Within r²SCAN+rVV10, sphalerite-type Zn$_{0.67}$Mg$_{0.33}$O with Ca occupying 8.33% of the cation sublattice (fully relaxed, single Zn$_{28}$Mg$_{16}$Ca$_4$O$_{48}$ SQS) is found to have an effective CN of Zn of 4.0, a mean bond length at Zn sites of 1.976 angstrom, an effective CN of Mg of 4.0, a mean bond length at Mg sites of 1.964 angstrom, an effective CN of Ca of 4.0 and a mean bond length at Ca sites of 2.192 angstrom.

Zn$_{0.67}$Mg$_{0.33}$O in the NaCl (B1) structure with 4.17% germanium on the metal sites and compensating metal vacancies on 4.17% of them (fully relaxed, single Zn$_{28}$Mg$_{16}$Ge$_2$O$_{48}$ SQS) was studied in r²SCAN+rVV10, where its effective CN of Zn equals 5.9, its mean bond length at Zn sites equals 2.118 angstrom, its effective CN of Mg equals 5.9, its mean bond length at Mg sites equals 2.095 angstrom, its effective CN of Ge equals 5.9 and its mean bond length at Ge sites equals 1.918 angstrom.

Within r²SCAN+rVV10, Zn$_{0.67}$Mg$_{0.33}$O in the NaCl (B1) structure with 8.33% gallium on the metal sites and compensating metal vacancies on 4.17% of them (fully relaxed, single Zn$_{26}$Mg$_{16}$Ga$_4$O$_{48}$ SQS) is found to have an effective CN of Zn of 5.9, a mean bond length at Zn sites of 2.119 angstrom, an effective CN of Mg of 5.9, a mean bond length at Mg sites of 2.096 angstrom, an effective CN of Ga of 5.8 and a mean bond length at Ga sites of 2.004 angstrom.

Within r²SCAN+rVV10, ZnO with 8.33% cation-site Be doping in the layered-hexagonal (h-BN-type) phase, layers held planar (Zn$_{44}$Be$_4$O$_{48}$ SQS supercell, one configuration, coherent with wurtzite (0001) at +1% biaxial strain) is found to have an effective CN of Zn of 3.4, a mean bond length at Zn sites of 1.909 angstrom, an effective CN of Be of 3.0, a mean bond length at Be sites of 1.559 angstrom, an effective CN of O of 3.0 and a mean bond length at O sites of 1.836 angstrom.

Within r²SCAN+rVV10, zinc-blende-type Zn$_{0.67}$Mg$_{0.33}$O alloyed with Ce, with cation-site fractions of 2.08% Ce and 2.08% compensating vacancies (fully relaxed, single Zn$_{30}$Mg$_{16}$CeO$_{48}$ SQS) is found to have an effective CN of Zn of 4.0, a mean bond length at Zn sites of 1.970 angstrom, an effective CN of Mg of 4.0, a mean bond length at Mg sites of 1.959 angstrom, an effective CN of Ce of 4.4 and a mean bond length at Ce sites of 2.210 angstrom.